monoclinic TiSi2O6 (C2); r2SCAN; modulus of rigidity (G) 26 GPa; modulus of elasticity 57 GPa